BEEF-vdW predicts that AlCTa2 MAX phase (#194) has a mean density of states in a window of roughly ±0.4 eV centred on EF of 0.311 states/eV per atom.